{"formula": "TaAl", "sg": "P4/mmm", "xc": "MACE-MPA-0 (machine-learned potential)", "mean atomic volume [Å^3/atom]": 16.7}
{"formula": "TaNb2VO10", "sg": "Amm2", "xc": "CHGNet 0.3.0 (machine-learned potential)", "mean atomic volume [Å^3/atom]": 17.3}